compound & space group & system & method & result \\
\hline
InPdSn & P42/mmc, no. 131 & - & r2SCAN+D3(BJ)+SOC & V/N 21.8 A^3/atom \\
AlCu2Pd & F-43m, no. 216 & - & HSE06 hybrid DFT & bulk modulus B 145 GPa \\
ordered Mg0.5Zn0.5Se & I-42d, no. 122 & - & BEEF-vdW & bulk modulus B 49 GPa \\
CuGaIr2 & Fm-3m, no. 225 & - & r2SCAN+D3(BJ) & V/N 13.1 A^3/atom \\
AgCd2AlTe4 & I-42m & at 1.5 GPa & r2SCAN meta-GGA & lowest optical-branch frequency at the BZ center (negative for an imaginary mode) 29.20 cm⁻¹; direction-averaged optical dielectric constant 7.517; direction-averaged n(0) 2.742 \\
Ca2S5W & C2, no. 5 & - & DFT (PBEsol) & formation energy per atom -1.17 eV/atom \\
CrPbS2 & R-3m, no. 166 & - & HSE06 hybrid DFT & net magnetic moment μ 0.74 Bohr magnetons per atom \\
In5Sr & P6/mmm, no. 191 & +1.12% [11-20]/[0001] shear strain & rev-vdW-DF2 & D(E) averaged from about 0.2 eV below to about 0.2 eV above EF 0.495 states/eV per atom \\
Mg4PdSn & I422, no. 97 & - & HSE12s+SOC & calculated band gap 0.00 eV \\
AgGaSTe & I212121, no. 24 & - & DFT (PBEsol) & electron effective mass 0.08 m0 \\
Cu3Mo & P63/mmc, no. 194 & - & SevenNet-0 (machine-learned potential) & V/N 12.7 A^3/atom \\
Ba2H4Pt & I4/mmm, no. 139 & - & PET-OMat-S (machine-learned potential) & bulk modulus B 35 GPa \\